DFT results

Within r²SCAN+rVV10, Bi2Te in P-3m1 is found to have a magnetic moment of 0.0 μB/atom.
Within r2SCAN, ZnGe2O5 in P21/c is found to have a magnetic moment of 0.0 μB/atom.
Within r²SCAN+rVV10, CsSn2CN3H6Br6 in R3 is found to have a magnetic moment of 0.0 μB/atom.
Within r²SCAN+rVV10, Sr2BiI in I41/amd is found to have a magnetic moment of 0.0 μB/atom.